First-principles data

Crystal, Symmetry, Case, Functional, Remark, Result, experiment
Nb3Os2CuSn3, Cc, -, DFT-r2SCAN, -, theoretical energy band gap 0.65 eV, -
defect chalcopyrite ZnGa2Te4, I-4, -, DFT-HSE06, -, theoretical energy band gap 1.80 eV, "band gap = 1.35 eV (defect chalcopyrite, 298 K)"
Na2DyCl5, P21/c, -, r2SCAN+rVV10, -, D_calc 3.03 g cm⁻³; decomposition energy ΔEd (compound minus competing phases) 36 meV per atom, -
Cs4LiSiO4, P-4, -, DFT-PBE, -, cell volume per atom 46.0 Å^3/atom, -
PrNiSi, I41md, "(110) surface, no spin", DFT-r2SCAN, -, specific surface energy 1.32 J/m², -
HfPd(111) slab, Cmcm, -, DFT-r2SCAN, -, specific surface energy 1.69 J/m², -
"Cu3Pd/Cu(111) at +1.5% strain, 400 °C, 100 Pa", -, -, RPBE, counted from water less hydrogen, energy of oxygen in the adsorbed state 1.12 eV, -
CsLi4Pt8, P-6m2, -, DFT-PBE, -, D_calc 10.57 g cm⁻³; crystal binding energy relative to isolated atoms 4.42 eV/atom; total density of states (TDOS) at EF 0.28 per eV per atom, -